At the r2SCAN meta-GGA level, an ordered alloy with Se on 1 of 16 Mo sites in Mo (space group Im-3m) (Mo15Se (Pm-3m), neutral cell, [100] uniaxial tension with lateral and shear stresses relaxed) shows a d(Mo–Mo) (most elongated Mo–Mo bond, tensile strain ε = 0%) of 3.163 Å, a d(Mo–Mo) (most elongated Mo–Mo bond, tensile strain ε = 1%) of 3.197 Å, a d(Mo–Mo) (most elongated Mo–Mo bond, tensile strain ε = 2.5%) of 3.248 Å, a d(Mo–Mo) (most elongated Mo–Mo bond, tensile strain ε = 5%) of 3.332 Å, a d(Mo–Mo) (most elongated Mo–Mo bond, tensile strain ε = 7.5%) of 3.415 Å and a d(Mo–Mo) (most elongated Mo–Mo bond, tensile strain ε = 10%) of 3.500 Å.